When the reaction Ru(CH2CHCHCH2)(PhEt)* → Ru(CH2CHCHCH)(PhEt)* + H* on Ru(10-11) (PhEt: ethylbenzene) is calculated with r2SCAN+rVV10//rev-vdW-DF2 (remark: the same calculation in rev-vdW-DF2 missed its lab check; the barrier may be far too high, as the path may not begin at the reactant's lowest pose), the activation barrier from the adsorbed reactant is 0.89 eV and the energy of the transition state relative to the gas-phase reactant is -4.79 eV.